First-principles data

According to EV93, a (1 1 0)-oriented surface of tetragonal zinc carbodiimide (space group I-42d) (d_slab = 15.5 Å) has an ionization potential of 5.63 eV.

According to rVV10, a sheet of MgBi2Te4 (space group R-3m) (2 layers) has an ionization potential of 5.06 eV.

At the HISS level, a Ga_Si center in a sheet of silicon(IV) sulfide (x_Ga = 4.17%) shows an ionization potential of 7.27 eV.

According to HSEsol, a (11-20)-oriented surface of rhombohedral CaHgI2 (space group R-3m) (d_slab = 15.4 Å) has an ionization potential of 6.16 eV.

According to HSE03, a (11-20)-oriented surface of rhombohedral MgZn4S3Te2 (space group R3m) (d_slab = 4.0 Å) has an ionization potential of 6.45 eV.

According to HSE06, a (1 1 0)-oriented surface of cubic Sr2AuSb (space group Fm-3m) (d_slab = 11.0 Å) has an ionization potential of 3.31 eV.

According to LDA, a (0 1 0)-oriented surface of monoclinic CdHgZnSe3 (space group Cm) (d_slab = 8.4 Å) has an ionization potential of 5.68 eV.

At the rVV10 level, a 2D sheet of monoclinic W2S3Te (space group C2/m) (2-layer stack) shows an ionization potential of 4.41 eV.